Simulation summary

Compound & Symmetry & Case & Functional & Result & experimental value \\
\hline
Sr$_{2}$SbTeI$_{5}$ & C2/m, monoclinic & - & HSE & calculated min. direct gap 1.87 eV & - \\
Na$_{3}$Hg & P6$_{3}$/mmc, hexagonal & - & r²SCAN & heat of formation -0.1 eV per atom & Na3Hg (phase not stated): formation enthalpy = -11 kcal/mol (298 K) \\
cubic perovskite RbCaBr$_{3}$ & - & - & HSE & calculated bandgap 5.3 eV & - \\
chalcopyrite ZnSiSb$_{2}$ & - & - & r2SCAN+rVV10 & heat of formation 0.0 eV per atom & - \\
Li$_{2}$SrSiS$_{4}$ & I$\bar{4}$2m, tetragonal & - & DD-r2SCANH with spin-orbit coupling & calculated bandgap 4.6 eV & band gap = 3.94 eV (tetragonal) \\
Li2SiTeO6 & C2 & - & r²SCAN & density 4.35 g/cc; E$_{coh}$ per atom 4.76 eV per atom & - \\
LiGaSn & P6$_{3}$mc, hexagonal & - & r²SCAN & density 5.18 g/cc; decomposition energy (negative if stable) 28 meV per atom; E$_{coh}$ per atom 2.84 eV per atom; total density of states (TDOS) at E$_{F}$ 0.093 per eV per atom & - \\
La$_{7}$Os$_{4}$C$_{9}$ & C2/m, monoclinic & - & r²SCAN & density 8.35 g/cc; decomposition energy (negative if stable) -52 meV per atom; E$_{coh}$ per atom 6.83 eV per atom; total density of states (TDOS) at E$_{F}$ 0.32 per eV per atom & - \\
LuIrBe & P6$_{3}$/mmc, hexagonal & - & r²SCAN & calculated bandgap 0.0 eV & - \\
VCoSb & F-43m & - & r²SCAN & density 7.84 g/cc; E$_{coh}$ per atom 4.16 eV per atom; total density of states (TDOS) at E$_{F}$ 0.96 per eV per atom & - \\
Li$_{2}$AuB$_{2}$ & P$\bar{6}$m2, hexagonal & - & r²SCAN & density 6.75 g/cc; decomposition energy (negative if stable) 123 meV per atom; E$_{coh}$ per atom 4.05 eV per atom; total density of states (TDOS) at E$_{F}$ 0.17 per eV per atom & - \\
NaGe$_{2}$N$_{3}$ & Imm2, orthorhombic & - & r²SCAN & heat of formation -0.3 eV per atom & - \\
Hf$_{4}$Re$_{5}$Co$_{3}$ & P6$_{3}$/mmc, hexagonal & - & the learned potential PET-OMATPES, at its own relaxed structure and not DFT's & equilibrium volume predicted by a machine-learned interatomic potential 15.73 Å³ per atom; formation energy ΔE$_{f}$ with structures relaxed and evaluated by a machine-learned interatomic potential -0.334 eV per atom; energy relative to competing phases from a machine-learning potential at its own optimized geometries 79 meV per atom & - \\
SrLaGaO4 & I4mm & - & r²SCAN & cell volume per atom 13 Å³ per atom & - \\
Mn$_{2}$HF$_{3}$ & P$\bar{4}$2$_{1}$m, tetragonal & - & r2SCAN+U & maximum altermagnetic splitting ΔE$_{max}$ 0.58 eV; mean altermagnetic spin-splitting energy ⟨ΔE⟩ 0.094 eV; energy of the lowest non-altermagnetic order relative to the lowest altermagnetic order 0.2 meV per magnetic atom & - \\
Li$_{2}$CdSiS$_{4}$ & I$\bar{4}$, tetragonal & - & HSEsol & net spin moment 0.0 Bohr magnetons per atom & - \\
CuNiO(SO4) & C2/c & - & r2SCAN+U & max. atomic moment 1.70 μB; net magnetization 0.00 T; lowest energy among non-FM spin configurations, referenced to FM -11.2 meV per magnetic atom & - \\
NaBiCo$_{2}$O$_{6}$ & R3, rhombohedral & - & r²SCAN & cell volume per atom 11 Å³ per atom & - \\
LiAgMnS$_{2}$ & I2$_{1}$2$_{1}$2$_{1}$, orthorhombic & - & BEEF-vdW & cell volume per atom 20 Å³ per atom & - \\
LiAsF$_{6}$ & R$\bar{3}$, rhombohedral & - & r2SCAN0 & net spin moment 0.0 Bohr magnetons per atom & - \\
CsRbPa2Se6 & Amm2 & - & r2SCANh & heat of formation -1.7 eV per atom & - \\
K$_{4}$Ta$_{3}$NbO$_{12}$ & R$\bar{3}$m, rhombohedral & compare: mixture & RPBE & RPBE band gap 3.27 eV & - \\
K$_{3}$Cd$_{2}$IrO$_{6}$ & C2/m, monoclinic & - & r²SCAN & cell volume per atom 14 Å³ per atom & - \\
CsAuBrCl$_{2}$ & I4/mcm, tetragonal & - & r2SCAN+rVV10 & cell volume per atom 30 Å³ per atom & - \\